Simulation summary

simple cubic germanium by r²SCAN => lattice constant a 2.679 Å